Simulation summary

* low quartz (SiO₂), F(O)–V(O) center, charge -1, atom: O with 2 Si at 1.59 to 1.75 Å, 2.4 Å from the defect: HSE06 ΔSCF on r2SCAN geometries (remark: such values missed their lab check) core-level O 1s binding-energy shift (relative to the perfect crystal) -2.30 eV
* amorphous-phase InGaZnO₄, O atom (of a hydroxyl; neighbours In at 2.05 Å (which has 5 O), In at 2.15 Å (6 O); H at 0.999 Å; 1.0 Å from the defect) at an O vacancy holding two H (charge +2; as one H on metal and a hydroxyl; the missing O was bonded to 3 In and 1 Zn; nearest metals Zn at 1.7 Å, In at 2.2 Å, In at 2.3 Å, In at 2.5 Å and Zn at 3.0 Å): LAK ΔSCF on r2SCAN geometries (remark: a learned potential made the glass; without the cell's charged background, about 0.2 eV higher per unit of positive charge) core-level O 1s binding-energy shift (relative to its element's mean in the defect-free film) 0.61 eV